Computed values

Within r2SCAN+D3(BJ)-ATM+SOC, As at the Se position in trigonal Pt2TiS5Se (P3m1) (substitution level 1/4) is found to have a substitution energy of 1.75 eV.

Cd at the Ni position in tetragonal Ni2HfSi2 (I4/mmm) (substitution level 1/10) was studied in r2SCAN meta-GGA, where its substitution energy equals 2.97 eV.

In substituting for Al (next to 2 As and 2 P) in Ga2Al2PAs3 (Amm2) (1 in 8) was studied in r2SCAN meta-GGA, where its substitution energy equals 0.62 eV.

Within r2SCAN meta-GGA, S at the Sb position in tetragonal Al2PSb (I-42d) (substitution level 1/10) (remark: doubtful) is found to have a substitution energy of -0.33 eV.